DFT results

According to PBEsol, FeCo<sub>2</sub>Ni [Cmmm] has a DOS within ~0.4 eV of E<sub>F</sub> of 1.021 states/eV per atom, a spin polarisation of the electronic states near the Fermi level of -63.96 % and a highest spin magnetic moment among all atomic sites of 2.597 μ_B.
According to LAK, NbSnS<sub>4</sub> [P-3m1] has a DOS within ~0.4 eV of E<sub>F</sub> of 0.305 states/eV per atom.
At the vdW-DF-cx level, the Sc<sub>Y</sub> defect in YAuCu<sub>4</sub> [F-43m] (1 out of 4) shows a DOS within ~0.4 eV of E<sub>F</sub> of 0.491 states/eV per atom.
At the revPBE level, a neutral Ge vacancy (next to 4 Sn) in SnGe [P21/m] (24-atom cell) shows a DOS within ~0.4 eV of E<sub>F</sub> of 0.241 states/eV per atom.
At the AM05 level, NbReSi [P31m] shows a DOS within ~0.4 eV of E<sub>F</sub> of 0.588 states/eV per atom.
At the optB88-vdW level, the v<sub>Si</sub> (q = 0) defect (next to 3 Nb, 5 Si and 2 W) in NbWSi<sub>4</sub> [Cmmm] (36-site supercell) shows a DOS within ~0.4 eV of E<sub>F</sub> of 0.362 states/eV per atom.
At the r2SCAN level, the Al<sub>Ge</sub> defect in A15 Nb<sub>3</sub>Ge (1 out of 8) (remark: doubtful: the average over energy may be far from the value at the Fermi level itself, and can even change the other way) shows a DOS within ~0.4 eV of E<sub>F</sub> of 1.015 states/eV per atom.
According to LDA, L10 NiCu (remark: doubtful: the average over energy may be far from the value at the Fermi level itself, and can even change the other way) has a DOS within ~0.4 eV of E<sub>F</sub> of 1.070 states/eV per atom.
According to r2SCAN, Fe<sub>2</sub>Ni<sub>3</sub> [R-3m] has a DOS within ~0.4 eV of E<sub>F</sub> of 0.935 states/eV per atom, a spin polarisation of the electronic states near the Fermi level of -70.12 % and a highest spin magnetic moment among all atomic sites of 2.838 μ_B.
At the PBEsol level, the O<sub>Cl</sub> defect (site 2 of 5) in Sc<sub>7</sub>Cl<sub>10</sub> [C2/m] (1 out of 20) shows a DOS within ~0.4 eV of E<sub>F</sub> of 0.538 states/eV per atom.
At the LDA level, a neutral Ti vacancy (site 3 of 3) in Ti3Hf2C2N3 [R3m] (40-atom cell) shows a DOS within ~0.4 eV of E<sub>F</sub> of 0.276 states/eV per atom.
At the PBE level, the As<sub>Pt</sub> (q = 0) defect in PtAs<sub>2</sub> [P-3m1] (27-site supercell) shows a DOS within ~0.4 eV of E<sub>F</sub> of 0.446 states/eV per atom.
At the PBE level, Zn substituting for Si (site 1 of 2) in TiNiSi2 [Pmm2] (1 in 16) shows a DOS within ~0.4 eV of E<sub>F</sub> of 0.526 states/eV per atom.
At the r2SCAN level, the Sn<sub>Sb</sub> defect (next to 1 Ga and 3 In) in InGa<sub>2</sub>AsSb<sub>2</sub> [P3m1] (1 out of 8) shows a DOS within ~0.4 eV of E<sub>F</sub> of 0.104 states/eV per atom.
According to PBEsol, the Al<sub>Sn</sub> defect in white tin (Sn) (6.25% Al doping) has a DOS within ~0.4 eV of E<sub>F</sub> of 0.475 states/eV per atom.
According to r2SCAN, B9GeAl2Sb12 [Cm] (far pair) has a DOS within ~0.4 eV of E<sub>F</sub> of 0.154 states/eV per atom.
According to PBE, the O<sub>C</sub> defect in Si<sub>3</sub>C [P-4m2] (1 out of 8) has a DOS within ~0.4 eV of E<sub>F</sub> of 0.097 states/eV per atom.
According to WC, LaY<sub>3</sub>P<sub>4</sub> [I4/mmm] has a DOS within ~0.4 eV of E<sub>F</sub> of 0.130 states/eV per atom.
According to PBE, the N<sub>C</sub> defect (next to 4 Si) in NbSiC<sub>2</sub> [P3m1] (1 out of 16) has a DOS within ~0.4 eV of E<sub>F</sub> of 0.324 states/eV per atom.
According to r2SCAN, In2AgAu5O4 [Pm] has a DOS within ~0.4 eV of E<sub>F</sub> of 0.166 states/eV per atom.
At the rev-vdW-DF2 level, TiWTa<sub>4</sub>Al<sub>18</sub> [Cmmm] shows a DOS within ~0.4 eV of E<sub>F</sub> of 0.221 states/eV per atom.
According to PBE, Ga substituting for Si in PdSi [P213] (1 in 16) has a DOS within ~0.4 eV of E<sub>F</sub> of 0.380 states/eV per atom.
According to r2SCAN, Hf7TaC5 [Cm] has a DOS within ~0.4 eV of E<sub>F</sub> of 0.341 states/eV per atom.
At the LDA level, Ir substituting for Pt (next to 3 Co and 9 Pt) in CoPt3Cu2 [P3m1] (16.7% Ir) shows a DOS within ~0.4 eV of E<sub>F</sub> of 0.854 states/eV per atom, a spin polarisation of the electronic states near the Fermi level of -22.68 %, a net spin magnetic moment per cell of 3.835 μ_B and a highest spin magnetic moment among all atomic sites of 1.773 μ_B.
According to AM05, As substituting for Si (site 3 of 3) in ZrTi3Si4 [Cmc21] (1 in 16) has a DOS within ~0.4 eV of E<sub>F</sub> of 0.418 states/eV per atom.
At the PBEsol level, the Ni<sub>Co</sub> defect in V<sub>6</sub>IrCo [Pm-3] (1 out of 4) shows a DOS within ~0.4 eV of E<sub>F</sub> of 0.930 states/eV per atom.
At the optB88-vdW level, the Sn<sub>Ge</sub> (q = 0) defect in La<sub>4</sub>InSnGe<sub>4</sub> [P4/m] (30-site supercell) shows a DOS within ~0.4 eV of E<sub>F</sub> of 0.440 states/eV per atom.
According to r2SCAN, the O<sub>N</sub> defect (next to 6 W) in ordered W<sub>0.75</sub>Mo<sub>0.25</sub>N [P-6m2] (1 out of 12) has a DOS within ~0.4 eV of E<sub>F</sub> of 0.453 states/eV per atom.
At the AM05 level, Fe<sub>3</sub>NiAs<sub>8</sub> [P2/m] shows a DOS within ~0.4 eV of E<sub>F</sub> of 0.379 states/eV per atom, a spin polarisation of the electronic states near the Fermi level of 15.70 % and a highest spin magnetic moment among all atomic sites of 0.484 μ_B.
According to SCAN, S substituting for Cl in Fe2AsCl [P4mm] (25% S) has a DOS within ~0.4 eV of E<sub>F</sub> of 0.520 states/eV per atom, a spin polarisation of the electronic states near the Fermi level of -1.09 %, a net spin magnetic moment per cell of 18.47 μ_B and a highest spin magnetic moment among all atomic sites of 2.631 μ_B.
At the PBEsol level, a neutral Se vacancy (5-fold site) in Ni6MnSe8 [Fm-3m] (30-atom cell) shows a DOS within ~0.4 eV of E<sub>F</sub> of 0.834 states/eV per atom, a spin polarisation of the electronic states near the Fermi level of 7.20 % and a highest spin magnetic moment among all atomic sites of 3.136 μ_B.
At the r2SCAN level, Mo substituting for Zr in AuBe5-type ZrNi5 [F-43m] (1 in 4) shows a DOS within ~0.4 eV of E<sub>F</sub> of 0.890 states/eV per atom, a spin polarisation of the electronic states near the Fermi level of -34.63 % and a highest spin magnetic moment among all atomic sites of 0.365 μ_B.